First-principles data

[r²SCANh, of the electrons alone, at long wavelengths] cubic perovskite SrTiO₃: birefringence = 0.000, refractive index = 2.287; vs measured: refractive index 2.49 (average index); SrTiO3 (phase not stated): size of the birefringence 0.0024 (single crystal, fully 18O-substituted, approximate low-temperature maximum, under 1.40 kV/cm along [110], rotating analyzer)
[r2SCAN] monoclinic Au₆Sn₅ (space group C2/c): spin polarisation of the current, negative for the minority spin = 0.00 %, lowest plasma frequency of any direction = 4.33 eV, highest plasma frequency of any direction = 4.70 eV, resistivity times mean free path = 18.1 10⁻¹⁶ Ω m², resistivity times mean free path, along the best axis = 17.5 10⁻¹⁶ Ω m², resistivity times mean free path, along the worst axis = 18.9 10⁻¹⁶ Ω m²
[r²SCAN+U] monoclinic VB₂O₅ (space group C2): density = 3.19 g/cm³
[r²SCAN+rVV10] trigonal PbS₂ (space group P3̄m1): magnetic moment = 0.00 μB per atom